First-principles data

## Heusler CuAuZn2 (Fm-3m)
PET-OMAD-S (machine-learned potential) results
remark: doubtful: the cell and its end members may not have kept one structure
mixing enthalpy with respect to Pm-3m CuZn and Pm-3m AuZn: 5.233 meV atom⁻¹